Simulation summary

Task: estimate the r2SCAN result for Na2TeO3 (space group Cm).
Answer: maximum electromechanical coupling coefficient k_t² 41.0 %, maximum longitudinal piezoelectric constant e_33 1.45 C/m2, largest transverse piezoelectric stress coefficient e31,f of a film clamped in plane 1.48 C/m2, highest thin-film figure of merit for energy harvesting (e31,f²/ε) 15.7 GPa, piezoelectric d coefficient for hydrostatic loading 34.5 pC/N and max. thickness-shear k² 65.5 %

Q: What does r2SCAN give for RbK2TbCl6 (space group R3)?
A: The maximum electromechanical coupling coefficient k_t² is 6.8 %, the highest longitudinal piezoelectric charge constant is 28.0 pC/N, the maximum longitudinal piezoelectric constant e_33 is 0.26 C/m2, the largest transverse piezoelectric stress coefficient e31,f of a film clamped in plane is 0.18 C/m2, the maximum piezoelectric voltage constant g_33 is 440.4 mV m/N and the highest thin-film figure of merit for energy harvesting (e31,f²/ε) is 0.6 GPa.